r²SCAN run on In2LiS4 in Fd-3m, #227 finished: incompressibility = 52 GPa
r²SCAN run on Cu6Mg2Si3(121) surface in Ibam, #72 (remark: perhaps lowered by a distortion) finished: γ_surf = 0.74 J m-2
r2SCAN+rVV10 run on Ni2TeS3 in R-3m, #166 finished: cell volume per atom = 18.4 A^3/atom
r²SCAN run on BaPd2CdSn in P4/nmm finished: mass density = 7.86 g/cm³, formation energy with respect to competing phases = 111 meV atom⁻¹, cohesive energy = 3.49 eV atom⁻¹, DOS at E_F = 0.39 per eV per atom
r2SCAN+rVV10 run on AlZnSbTe in R3m, #160 finished: cell volume per atom = 28.7 A^3/atom
r²SCAN run on Zn3Li in P63/mmc, #194 finished: modulus of rigidity = 47 GPa, Young's modulus E = 114 GPa
r2SCAN+rVV10 run on K2Cu3Se2Br in R-3m finished: enthalpy of formation = -0.83 eV atom⁻¹
r²SCAN run on Ba2MgIrO6 in Fm-3m, (110) surface finished: IP = 4.93 eV
r²SCAN run on Nb2TaO3 in P4/mmm, #123 finished: enthalpy of formation = -2.20 eV atom⁻¹
r2SCAN+U+rVV10 run on FeMg2LiO4 in Pmn21, #31 finished: modulus of rigidity = 41 GPa, Young's modulus E = 109 GPa
r²SCAN run on MnCo2Ni in Fm-3m finished: incompressibility = 177 GPa
r2SCAN+U run on MoO3 in P63/mcm, #193 finished: incompressibility = 104 GPa
r2SCANh run on Al4Mg7BaTe14 in Cm, #8 finished: magnetization M = 0.00 μB per atom
r2SCAN+rVV10 run on TlPd5Te2 in I4/mmm, #139 finished: cell volume per atom = 19.7 A^3/atom
r²SCAN run on Hf4CN3(100) surface in Pm-3m, #221 finished: γ_surf = 1.69 J m-2
r²SCAN run on B2 RuSi finished: mass density = 8.67 g/cm³, cohesive energy = 6.13 eV atom⁻¹, DOS at E_F = 0.12 per eV per atom; vs measured: density = 8.5 g/cm³ (β, B2)